DFT results

AM05 predicts that PbTiO2Se in P4mm, no. 99 has a calculated energy band gap of 1.04 eV.

PET-MAD-S 1.6 (machine-learned potential) predicts that ordered Nb0.5Ta0.5Si0.5Ge0.5 in Pmmm, no. 47 (remark: without LO-TO splitting) has a highest phonon wavenumber at q = 0 (without LO–TO splitting) of 345 cm^-1.

PET-OMAD-S (machine-learned potential) predicts that Pb4S3Se in Pm (remark: doubtful) has a K_0 of 53 GPa.

SevenNet-0 (machine-learned potential) gives Ti3Co3GeSi2 in P-6 a wavenumber of the lowest-lying optical phonon at the Brillouin zone centre (negative if imaginary) of 91.57 cm^-1.

optB88-vdW predicts that ordered AlTe0.5Se0.5 in R3m, no. 160 has a calculated minimum direct band gap of 1.160 eV.

MS2 predicts that PtCu2Al3 in Fmm2, no. 42 has an average DOS within approximately ±0.2 eV of the Fermi level of 0.347 states/eV per atom.

r2SCAN predicts that FeCo2Nb2O8 in C2/c, no. 15 has a largest single-site spin moment (m_max) of 3.700 Bohr magnetons.

PBEsol gives TaVS5 in I4mm a formation energy from the elements of -0.41 eV per atom.